compound	symmetry	system	functional	remark	substitution energy E<sub>sub</sub> [eV]
PtNi<sub>2</sub>Si<sub>3</sub>	R3m, #160	Sn dopant on a Si site (site 1 of 3), 1 in 12	PET-OMAD-S (machine-learned potential)	-	0.45
Na<sub>2</sub>UTeO<sub>7</sub>	Ama2, #40	Ca dopant on a Na site (8-fold site), 1 in 8	PET-OMat-S (machine-learned potential)	-	-3.06
MgHg<sub>2</sub>S<sub>3</sub>	Imm2, #44	Ga dopant on a Hg site, 1 in 10	LDA	-	-0.26
ilmenite CdSnO3	R-3	In substituting for Cd, 1 in 8	LDA	doubtful: it includes the strain energy of another functional's geometry	-0.63
Ti<sub>2</sub>Ga	I4/mmm, #139	W dopant on a Ti site, 1 in 18	MACE-MPA-0 (machine-learned potential)	-	0.61
YPt<sub>4</sub>GaAl<sub>2</sub>	R-3m, #166	Pb dopant on a Ga site, 1 in 4	r2SCAN+rVV10	doubtful: it includes the strain energy of another functional's geometry	3.09
Mg5Zn3	C2/m	Sn substituting for Zn (next to 8 Mg and 4 Zn), 1 in 12	optB88-vdW	doubtful: it includes the strain energy of another functional's geometry	0.62
B1 GaN	-	Hf dopant on a Ga site, 1 in 27	PET-OMat-S (machine-learned potential)	-	-3.44